Simulation summary

Calculations on the point defect S$_{\mathrm{Se}}$ in As$_2$Se$_3$ (C2/m) (4i Wyckoff site, 3 As neighbours, mean distance 2.64 Å) with DD-RSH-CAM (remark: this charge state isn't settled) yield a distance from the S atom to its nearest neighbour, As (charge 0) of 2.22 Å, a displacement of the S atom from the lattice site (charge 0) of 0.17 Å, a distance from the S atom to its nearest neighbour, As (charge -2) of 2.31 Å and a displacement of the S atom from the lattice site (charge -2) of 0.32 Å.